Calculated properties

Lu$_{3}$CuO$_{6}$ (P$\bar{1}$, No. 2) | r2SCAN+U+rVV10 | bulk modulus B: 171 GPa
SrZn12 (Fm-3c), (331) surface | r2SCAN | work function Φ: 3.93 eV
B$_{4}$As$_{3}$S$_{4}$ (P$\bar{3}$, No. 147) | r2SCAN+rVV10 | calculated minimum direct band gap: 1.49 eV
Ca3Pd2 (R-3), (10-11) surface | RPBE | energy of nitrogen adsorption with the revised Perdew–Burke–Ernzerhof (RPBE) functional: 0.13 eV